Computed values

MoSi2-type Hf2Cu was studied in GGA-PBEsol (remark: doubtful: differences from other cells or methods may come from unequal k-meshes, smearings or other settings), where its lowest optical-branch frequency at the BZ center (negative for an imaginary mode) equals 127.1 1/cm.
TaN (P63/mmc, #194) was studied in rev-vdW-DF2, where its lowest optical-branch frequency at the BZ center (negative for an imaginary mode) equals 120.4 1/cm.
Within rigid-ion Morse (force field), alpha-Li2O (+3.6% biaxial strain in the (110) plane, other dimensions held) is found to have a lowest optical-branch frequency at the BZ center (negative for an imaginary mode) of 400.3 1/cm.
LaRh2InBi (I4mm, #107) was studied in PET-OMat-S (machine-learned potential), where its lowest optical-branch frequency at the BZ center (negative for an imaginary mode) equals 46.48 1/cm.
CoNiGeSi (Pmm2, #25) was studied in PET-OMat-S (machine-learned potential) (remark: doubtful: it relaxed to a cell whose proportions differ from the given one's by over 8%), where its lowest optical-branch frequency at the BZ center (negative for an imaginary mode) equals 142.3 1/cm.
TiAl2 (Cmmm, #65) (+2% uniaxial strain along [010]) was studied in GGA-PBE, where its lowest optical-branch frequency at the BZ center (negative for an imaginary mode) equals 206.1 1/cm.
Within SevenNet-l3i5 (machine-learned potential), FeCoNi2 (F-43m, #216) is found to have a lowest optical-branch frequency at the BZ center (negative for an imaginary mode) of 144.0 1/cm.
Within GGA-PBEsol, Cu3TaAs2I2 (Cmm2, #35) (at 6 GPa) is found to have a lowest optical-branch frequency at the BZ center (negative for an imaginary mode) of 45.38 1/cm.
NbP (I41md, #109) was studied in PET-OMAD-S+D3(BJ) (machine-learned potential), where its lowest optical-branch frequency at the BZ center (negative for an imaginary mode) equals 179.1 1/cm.
Within PET-OMat-S+D3(BJ) (machine-learned potential), ordered InSe0.75S0.25 (P3m1, #156) is found to have a lowest optical-branch frequency at the BZ center (negative for an imaginary mode) of 19.29 1/cm.
ScAlPAs (Cc, #9) was studied in PET-OMat-S (machine-learned potential), where its lowest optical-branch frequency at the BZ center (negative for an imaginary mode) equals 84.79 1/cm.
W2Cr (P-3m1, #164) was studied in MACE-MPA-0 (machine-learned potential), where its lowest optical-branch frequency at the BZ center (negative for an imaginary mode) equals 60.60 1/cm.